Computed values

According to MACE-MPA-0 (machine-learned potential), Mo_Hf in CrZr3Hf2N6 (space group P-3m1) (1 in 6) has a substitution energy of 2.99 eV.

According to PET-OMat-S (machine-learned potential), Ni substituting for Ag in Au3Ag2In3 (space group P63/mcm) (1 in 8) has a substitution energy of 0.62 eV.

According to r2SCAN+D3(BJ)-ATM+SOC, Hg_Zn (next to 2 Ge and 1 Zn) in Zn3La2Ge (space group Pmm2) (1 in 12) (remark: doubtful: it includes the strain energy of another functional's geometry) has a substitution energy of -0.19 eV.

According to rev-vdW-DF2, As substituting for S (site 1 of 3) in HfSn2S6 (space group P-3m1) (1 in 24) has a substitution energy of 1.94 eV.